DFT results

compound & symmetry & method & avg. NN distance at the Sb site (2 neighbors) [angstrom] \\
\hline
monoclinic Nb$_2$NiSb (niobium nickel antimonide) & P2$_1$/m, No. 11 & r2SCAN meta-GGA & 2.454 \\